Mg₂SnZnO₄ in P4/mmm by DFT (r2SCAN) → electronic DOS in a window of about ±0.4 eV centered on the Fermi energy 0.105 states/eV per atom
NbSi₂C₃ in P3m1, neutral V_Si defect (site 2 of 2), 24-atom cell by DFT (r2SCAN) → electronic DOS in a window of about ±0.4 eV centered on the Fermi energy 0.240 states/eV per atom
WIr3O8 in Cmmm by WC → electronic DOS in a window of about ±0.4 eV centered on the Fermi energy 0.440 states/eV per atom
AuCuSn2 in P-6m2, neutral Cu-on-Sn antisite (next to 3 Au and 3 Cu), 32-atom cell by DFT-PBE → electronic DOS in a window of about ±0.4 eV centered on the Fermi energy 0.369 states/eV per atom
TiTaNbAl₉ in Fmm2, In_Al defect (next to 8 Al, 2 Ta and 2 Ti), 11.1% In by SCAN → electronic DOS in a window of about ±0.4 eV centered on the Fermi energy 0.260 states/eV per atom
Hf₂ReS₃Se₃, 2D sheet by WC (remark: doubtful) → electronic DOS in a window of about ±0.4 eV centered on the Fermi energy 0.556 states/eV per atom
NiFe in P4mm, Al_Fe defect (site 1 of 4), 25% Al by DFT (r2SCAN) → electronic DOS in a window of about ±0.4 eV centered on the Fermi energy 0.656 states/eV per atom, spin polarization around the Fermi energy -52.40 %, net spin magnetization integrated over the cell 10.55 Bohr magnetons, maximum local spin moment 2.983 Bohr magnetons
Hf₂SSe₂Te in P3m1, neutral Hfᵢ defect, 24-atom cell by r2SCAN+rVV10+SOC → electronic DOS in a window of about ±0.4 eV centered on the Fermi energy 0.291 states/eV per atom
AuCu₂AsS₄ in P4̄2m, Si_As defect, 1 in 4 by DFT-PBEsol (remark: doubtful) → electronic DOS in a window of about ±0.4 eV centered on the Fermi energy 0.430 states/eV per atom
InGaNAs in R3m, neutral V_In defect, 28-atom cell by DFT-PBE (remark: doubtful) → electronic DOS in a window of about ±0.4 eV centered on the Fermi energy 0.271 states/eV per atom
Si₃CGe₂ in P3m1, neutral Ge_Si defect (next to 4 Ge), 24-atom cell by GFN1-xTB (tight binding) → electronic DOS in a window of about ±0.4 eV centered on the Fermi energy 0.118 states/eV per atom
NbW₃S₈ in Cm by DFT (LDA) → electronic DOS in a window of about ±0.4 eV centered on the Fermi energy 0.304 states/eV per atom
Hf₃ZrMoWN₆ in R3, neutral V_Zr defect, 48-atom cell by DFT-PBEsol → electronic DOS in a window of about ±0.4 eV centered on the Fermi energy 0.403 states/eV per atom
TaNb₂W₃C₅ in Cm by DFT-PBEsol → electronic DOS in a window of about ±0.4 eV centered on the Fermi energy 0.386 states/eV per atom, E_mix (ref. Nb₃W₃C₅ and Ta₃W₃C₅, both Cm) -4.437 meV per atom
ThCr2Si2-type BaPd₂As₂ by DFT (r2SCAN) → electronic DOS in a window of about ±0.4 eV centered on the Fermi energy 0.470 states/eV per atom
ThSi2 in I41/amd, La substituting for Th, 25% La by DFT (r2SCAN) → electronic DOS in a window of about ±0.4 eV centered on the Fermi energy 0.593 states/eV per atom
Nb2S3Se in P3m1, neutral S vacancy (site 4 of 6), 36-atom cell by GFN1-xTB (tight binding) → electronic DOS in a window of about ±0.4 eV centered on the Fermi energy 1.012 states/eV per atom
Hf2Ta3C5 in C2/m, neutral Ta-on-Hf antisite, 30-atom cell by DFT (r2SCAN) → electronic DOS in a window of about ±0.4 eV centered on the Fermi energy 0.252 states/eV per atom
L12 scandium trialuminide in Pm3̄m by DFT-PBE → electronic DOS in a window of about ±0.4 eV centered on the Fermi energy 0.323 states/eV per atom
B11 ZrAg in P4/nmm, Pd_Ag defect, 1 in 16 by DFT (r2SCAN) → electronic DOS in a window of about ±0.4 eV centered on the Fermi energy 0.520 states/eV per atom
Ti₂AgLi in P4mm, Hf_Ti defect (next to 4 Li and 8 Ti), 25% Hf by DFT-PBE → electronic DOS in a window of about ±0.4 eV centered on the Fermi energy 0.607 states/eV per atom
SnSi₃Ge₄ in P3m1, Al_Sn defect, 1 in 4 by DFT-PBE → electronic DOS in a window of about ±0.4 eV centered on the Fermi energy 0.084 states/eV per atom
Ti₈Al₄CN₃ in P3̄m1 by DFT (r2SCAN) → electronic DOS in a window of about ±0.4 eV centered on the Fermi energy 0.422 states/eV per atom
Nb6AlGa in Pm-3, neutral Al-on-Ga antisite, 32-atom cell by DFT-PBEsol → electronic DOS in a window of about ±0.4 eV centered on the Fermi energy 1.238 states/eV per atom
TaWN₂ in P6̄m2, O_N defect, 25% O by LAK → electronic DOS in a window of about ±0.4 eV centered on the Fermi energy 0.280 states/eV per atom
HfZrSe₃Te in P3m1, neutral V_Hf defect, 24-atom cell by DFT (LDA) → electronic DOS in a window of about ±0.4 eV centered on the Fermi energy 0.280 states/eV per atom
Na₆GeSe in P6̄m2 by DFT (r2SCAN) → electronic DOS in a window of about ±0.4 eV centered on the Fermi energy 0.234 states/eV per atom
ZnFe₇ in Im3̄m, far pair by DFT-PBEsol → electronic DOS in a window of about ±0.4 eV centered on the Fermi energy 0.795 states/eV per atom, spin polarization around the Fermi energy 6.98 %, net spin magnetization integrated over the cell 31.53 Bohr magnetons, maximum local spin moment 2.281 Bohr magnetons, defect pairing energy (negative when pairing is favourable) -0.290 eV
TiWTaC₃ in I4mm by DFT-PBE → electronic DOS in a window of about ±0.4 eV centered on the Fermi energy 0.329 states/eV per atom
NaAgSc₂Te₂Se₂ in P4/mmm, Zn_Ag defect, 1 in 4 by DFT-PBE → electronic DOS in a window of about ±0.4 eV centered on the Fermi energy 0.275 states/eV per atom
PdPtGeSi in Pmn2₁ by DFT-PBEsol → electronic DOS in a window of about ±0.4 eV centered on the Fermi energy 0.271 states/eV per atom, E_mix (ref. Pd₂GeSi and Pt₂GeSi, both Pmn21) -18.87 meV per atom
A15 trichromium silicide, neutral V_Si defect, 32-atom cell by DFT-PBEsol → electronic DOS in a window of about ±0.4 eV centered on the Fermi energy 0.675 states/eV per atom